Computed values

V_O with added N near the a-HfO2/a-In3GaZn2O8 interface, 0.1 Å into the amorphous HfO2 from interface 1 | HSE (remark: one site in one model; a lower state of another sort isn't counted; a lower structure may be missing; includes a wider rearrangement of the stack; not checked against measurements) | defect passivation energy, N2 molecule reference, mid-gap Fermi level of amorphous In3GaZn2O8 (negative = energy released): 1.80 eV | defect passivation energy using NH3 precursor, 3/2 H2 released, mid-gap Fermi level of amorphous In3GaZn2O8 (negative = energy released): 2.91 eV
an O vacancy with added N near the interface of amorphous La2O3 on amorphous SiO2, 1.8 Å into the amorphous La2O3 from interface 1 | HISS (remark: one site in one model; the defect moves or rebonds away from this site; a lower structure may be missing; the passivant doesn't stay bonded at the defect; includes a wider rearrangement of the stack; an unsure charge correction; its depth differs with its charge; not checked against measurements) | defect passivation energy, N2 molecule reference, mid-gap Fermi level of amorphous La2O3 (negative = energy released): 2.19 eV | defect passivation energy using NH3 precursor, 3/2 H2 released, mid-gap Fermi level of amorphous La2O3 (negative = energy released): 3.41 eV
V_S + N near the interface of amorphous SiO2 on single-layer MoS2, 1.5 Å into the monolayer MoS2 from interface 1 | HISS (remark: one site in one model; not checked against measurements) | ΔE_pass vs. N2 molecules, Fermi level at the monolayer MoS2 midgap (exothermic < 0): -0.99 eV | passivation reaction energy (negative if exothermic) from NH3, releasing 3/2 H2 (Fermi level at mid-gap of monolayer MoS2): 0.24 eV
V_O with added N near the a-HfO2/a-SiO2 interface, 5.5 Å into the amorphous HfO2 from interface 1 | HSE (remark: one site in one model; a lower structure may be missing; not checked against measurements) | defect passivation energy, N2 molecule reference, mid-gap Fermi level of amorphous HfO2 (negative = energy released): 1.14 eV | defect passivation energy using NH3 precursor, 3/2 H2 released, mid-gap Fermi level of amorphous HfO2 (negative = energy released): 2.25 eV